OsSi (Pm-3m), (211) face | r2SCAN | WF: 4.8 eV
Li2SnS3 (C2/m) | r2SCAN+rVV10 | formation enthalpy: -1.1 eV atom⁻¹